Compound & Case & Functional & Remark & Result \\
\hline
gas-phase dissociative electron attachment e⁻ + RhCp(C4H6) → Rh(C4H6)⁻ + Cp & ligand: butadiene & ωB97M-V//ωB97X-D3(BJ) & not checked against measurements; a ground state's spin is unsure & thermochemical threshold energy at 0 K 3.86 eV \\
Al(C2H5)(EtCp) adsorbed on Al/Ni-terminated NiAl(110) & - & optB88-vdW//rev-vdW-DF2 & the same calculation in rev-vdW-DF2 missed its lab check & formation energy (against Al(s), CH4(g) and H2(g)) 6.69 eV \\
4H-SiC(0001), with one H on each top Si atom, after adsorbing 12.2 O per nm² & reaction H2O(g) → O(surface) + H2(g), cell area 0.98 nm² & RPBE//r2SCAN+rVV10 & r2SCAN+rVV10 missed its lab check on metals; a rebuilt layer, which a real surface needn't reach; on the hexagonally stacked one of this polytype's two terraces & mean reaction energy (from zero up to this coverage) -1.44 eV \\
clean wurtzite ZnO(10-10) surface & reaction Zn* + 2 HCl(g) + 2 PMe3(g) → Zn vacancy holding 2 H + ZnCl2(PMe3)2(g) at a top Zn atom (originally bonded to 3 O), cell area 1.34 nm² & HSE06-D3(BJ)//r2SCAN+rVV10 & not checked against measurements & overall reaction energy per atom removed -3.36 eV \\